Calculated properties

TiPt2Zn2 (space group Cmmm) | r²SCAN | bulk resistivity times mean free path along the axis where the product is largest 27.6 ×10⁻¹⁶ Ω m²
Al2 Pd1 Ti3 (space group Cmmm) | r²SCAN | bulk resistivity times mean free path along the axis where the product is largest 28.4 ×10⁻¹⁶ Ω m²